Computed values

PBEsol on HSE06 geometries predicts that Au on Si's site next to N on Si's site in diamond cubic Si (Fd-3m) (charge -1, spin 1/2, about Cs symmetry) has an integrated spin density summed over all Au sites of 0.17 electrons, an integrated spin density summed over all N sites of 0.01 electrons and an integrated spin density summed over all Si sites of 0.82 electrons.